{"compound": "amorphous InGaZnO4 (cooled at 3 K/ps)", "system": "O vacancy holding one H (charge 0; as H on metal; the missing O was bonded to 2 In and 1 Ga; nearest metals Ga at 1.7 Å, In at 2.0 Å, In at 2.4 Å, Ga at 3.3 Å and Zn at 3.4 Å)", "method": "LAK on r2SCAN geometries", "remark": "not checked against measurements; a learned potential made the glass; it may ionize in a larger cell; this form is never the stable one in HSE06", "rms EPR linewidth ΔB_rms (whole pattern, In, Ga and H hyperfine structure) [mT]": 101.7, "rms EPR linewidth ΔB_rms (whole pattern, In, Ga and H hyperfine structure, top-contributing nucleus left out) [mT]": 53.7, "spin delocalization (participation ratio, fraction of the ~170-atom cell)": 0.042}